{"formula": "HfNb2Mo3", "sg": "Cmmm", "case": "on the lattice of TiNb2Mo3", "xc": "PBEsol", "electronic density of states near the Fermi level (within about 0.2 eV) [states/eV per atom]": 0.879}
{"formula": "Ga₂GeTe₄", "sg": "C2/m, monoclinic", "case": "at the lattice parameters of Sc₂GeTe₄", "xc": "TASK", "electronic density of states near the Fermi level (within about 0.2 eV) [states/eV per atom]": 0.271}